Calculated properties

Calculations on trigonal CNb2Te2Tl (P-3m1) with PBEsol yield a theoretical density of 8.87 g/cm3 and a DOS at the Fermi level of 0.32 per eV per atom.